Calculated properties

| compound | system | theory | remark | result |
|---|---|---|---|---|
| Si–N bond cleavage in Si(NH2)(OH)2-NH2 (a silicon nitride cluster model) by HF2⁻ with NH4⁺ in aqueous solution | associative reaction path, 1 M etchant as a preformed complex, 3 added explicit waters | PBE0-D3(BJ)/SMD//B3LYP-D4 | this method missed its lab check; ωB97M-V's Si-N barriers are far below those from measured etch rates | free energy of activation ΔG_act (25 °C, max. rise from reactants or any prior minimum) 27.5 kJ mol⁻¹; log10 of the Eyring rate constant per bond (s⁻¹) at 25 °C and 1 M preassociated etchant 8.0 |
| the aqueous cleavage of the Si-Si bond of SiH2(SiH3)-SiH3 (a cluster model of silicon) by HF | 2 further explicit waters, etchant at 1 mol/L, associative path | LC-ωPBE-D3(BJ)/SMD//B3LYP-D4 | this method missed its lab check | free energy of activation ΔG_act (25 °C, max. rise from reactants or any prior minimum) 130.9 kJ mol⁻¹; per-bond log10 TST rate (rate in s⁻¹) for 1 M etchant at T = 25 °C -10.1 |
| the aqueous cleavage of the Si-Si bond of SiF3-SiH3 (a cluster model of silicon) by F⁻ with NH4⁺ | 3 further explicit waters, etchant at 1 mol/L, its parts already together, associative path | ωB97M-V/C-PCM//B3LYP-D4 | this method missed its lab check | free energy of activation ΔG_act (25 °C, max. rise from reactants or any prior minimum) 85.5 kJ mol⁻¹; log10 of the Eyring rate constant per bond (s⁻¹) at 25 °C and 1 M preassociated etchant -2.2 |
| Ge–O bond cleavage by H3PO4 in the germanium silicate cluster model GeF3-OSi(OH)3 in aqueous solution | with 3 extra explicit water molecules and 1 M etchant, via an associative route other than the lowest route identified | PBE0-D3(BJ)/SMD//B3LYP-D4 | this method missed its lab check; rough, as a constrained structure stands in for a saddle | free energy of activation ΔG_act (25 °C, max. rise from reactants or any prior minimum) 49.8 kJ mol⁻¹ |
| aqueous cleavage of the Si-Sb bond of SiH2(OH)-SbH2 (a cluster model of antimony-doped silicon) by F⁻ with NH4⁺ | associative reaction path, 1 M etchant as a preformed complex, 3 added explicit waters | ωB97M-V/SMD//B3LYP-D4 | this method missed its lab check; the vibrations don't confirm a saddle | free energy of activation ΔG_act (25 °C, max. rise from reactants or any prior minimum) 40.2 kJ mol⁻¹; log10 of the Eyring rate constant per bond (s⁻¹) at 25 °C and 1 M preassociated etchant 5.8 |
| OH⁻-mediated Si–O bond scission in the SiO2 model cluster Si(OH)3-OSi(OH)2F in water | 3 additional explicit H₂O, etchant at 1 mol L⁻¹, associative reaction path | r2SCAN-D4/SMD//B3LYP-D4 | this method missed its lab check | free energy of activation ΔG_act (25 °C, max. rise from reactants or any prior minimum) 59.5 kJ mol⁻¹; per-bond log10 TST rate (rate in s⁻¹) for 1 M etchant at T = 25 °C 2.4 |
| Si-O bond breaking by H2O, with assistance from H3PO4, in the water-solvated SiH(GeH3)2-OH cluster model of SiGe | 3 additional explicit H₂O, etchant at 1 mol L⁻¹, associative reaction path | LC-ωPBE-D3(BJ)/SMD//B3LYP-D4 | this method missed its lab check | free energy of activation ΔG_act (25 °C, max. rise from reactants or any prior minimum) 62.8 kJ mol⁻¹; per-bond log10 TST rate (rate in s⁻¹) for 1 M etchant at T = 25 °C 1.8 |
| H3O⁺-mediated Si–O bond hydrolysis in Si(CH3)F2–OSiH3 (low-k SiCOH cluster model) in aqueous solution | 3 additional explicit H₂O, etchant at 1 mol L⁻¹, associative reaction path | DLPNO-CCSD(T)/CBS//B3LYP-D4 plus ωB97M-V/SMD solvation | this method missed its lab check; probably too high, as the hydronium must stay beside the bond | free energy of activation ΔG_act (25 °C, max. rise from reactants or any prior minimum) 105.8 kJ mol⁻¹; per-bond log10 TST rate (rate in s⁻¹) for 1 M etchant at T = 25 °C -5.7 |
| cleavage of the SiHF-Si backbond by NH2O⁻ in water on an edge of the H-capped Si10 cage model of Si(100) | 3 additional explicit H₂O, etchant at 1 mol L⁻¹, associative reaction path | r2SCAN-D4/SMD//B3LYP-D4 | this method missed its lab check; another path, with a much lower barrier, may be taken instead | free energy of activation ΔG_act (25 °C, max. rise from reactants or any prior minimum) 40.8 kJ mol⁻¹; per-bond log10 TST rate (rate in s⁻¹) for 1 M etchant at T = 25 °C 5.6 |
| Si-H bond of SiF3-H broken by aqueous HF2⁻ in the presence of NH4⁺ | associative reaction path, 1 M etchant as a preformed complex, 3 added explicit waters | ωB97M-V/C-PCM//B3LYP-D4 | this method missed its lab check; rough, as its top isn't a saddle | free energy of activation ΔG_act (25 °C, max. rise from reactants or any prior minimum) 36.6 kJ mol⁻¹; log10 of the Eyring rate constant per bond (s⁻¹) at 25 °C and 1 M preassociated etchant 6.4 |
| oxidative attack of HO2⁻ on the Si–Si bond of the Si(SiH3)(OH)2–SiH3 cluster model of Si in water | 1 further explicit water, etchant at 1 mol/L, multistep oxidation | ωB97M-V/C-PCM//B3LYP-D4 | this method missed its lab check; rough, as its top isn't a saddle; with so few waters the barrier may be far off | free energy of activation ΔG_act (25 °C, max. rise from reactants or any prior minimum) 20.1 kJ mol⁻¹; per-bond log10 TST rate (rate in s⁻¹) for 1 M etchant at T = 25 °C 9.3 |
| HCl-induced splitting of AlCl2(H2O)-NH2 (AlN model cluster) at its Al–N bond under aqueous conditions | 3 extra explicit H2O, [preassociated etchant] = 1 M, via initial coordination of the entering group to the metal | r2SCAN-D4/SMD//B3LYP-D4 | this method missed its lab check; the metal has fewer neighbors than in many solids, so may react far more easily than its film; the metal may hold too few waters; ωB97M-V's barriers on metals are below measured ones | free energy of activation ΔG_act (25 °C, max. rise from reactants or any prior minimum) 89.0 kJ mol⁻¹; log10 of the Eyring rate constant per bond (s⁻¹) at 25 °C and 1 M preassociated etchant -2.8 |
| reaction Si(NH2)3-SiH3 + HF2⁻ in water that cleaves the Si-Si bond (cluster model of Si-rich nitride) | 3 additional explicit H₂O, etchant at 1 mol L⁻¹, associative reaction path | r2SCAN-D4/SMD//B3LYP-D4 | this method missed its lab check; probably overstates the barrier, as another protonated group would leave first; a lower path may exist | free energy of activation ΔG_act (25 °C, max. rise from reactants or any prior minimum) 64.4 kJ mol⁻¹; per-bond log10 TST rate (rate in s⁻¹) for 1 M etchant at T = 25 °C 1.5 |
| aqueous SiF3-Ge(SiH3)3 + F⁻ reaction (Si–Ge cleavage, SiGe cluster model) | 3 additional explicit H₂O, etchant at 1 mol L⁻¹, associative reaction path | ωB97M-V/SMD//B3LYP-D4 | this method missed its lab check; rough, as its top isn't a saddle; ωB97M-V's barriers for Ge and SiGe are far above those from measured etch rates | free energy of activation ΔG_act (25 °C, max. rise from reactants or any prior minimum) 26.3 kJ mol⁻¹; per-bond log10 TST rate (rate in s⁻¹) for 1 M etchant at T = 25 °C 8.2; log_10 of the second-order transition-state theory rate constant per bond in M⁻¹ s⁻¹ (25 °C, dilute limit) 8.2 |
| Si-H bond cleavage in SiH2(GeH3)-H, a SiGe cluster model, by aqueous HF with H3O⁺ | direct reaction with 1 M pre-associated etchant without forming an adduct, 3 extra explicit solvent waters | ωB97M-V/SMD//B3LYP-D4 | this method missed its lab check | free energy of activation ΔG_act (25 °C, max. rise from reactants or any prior minimum) 97.9 kJ mol⁻¹; log10 of the Eyring rate constant per bond (s⁻¹) at 25 °C and 1 M preassociated etchant -4.4 |
| the aqueous cleavage of the In-O bond of In(OH)2(H2O)-OZn(OH)(H2O)2 (a cluster model of an oxide of In, Ga, Zn or Sn, such as IGZO or ITO) by water | 3 further explicit waters, in pure water, hydrolysis | r2SCAN-D4/SMD//B3LYP-D4 | this method missed its lab check; the metal has fewer neighbors than in many solids, so may react far more easily than its film; the metal may hold too few waters; ωB97M-V's barriers on metals are below measured ones; forms with a further bridge, which can be much lower, were left out | free energy of activation ΔG_act (25 °C, max. rise from reactants or any prior minimum) 28.6 kJ mol⁻¹; lg(k/s⁻¹) per bond from Eyring theory in pure H2O at 25 °C 7.8 |